Computed values

| formula | symmetry | functional | remark | relative energy vs. P-4 ordering [meV atom⁻¹] |
|---|---|---|---|---|
| Mg5Cd3S8 | P-42m | DFT-PBE | doubtful: it includes the strain energy of another functional's geometry | 1.038 |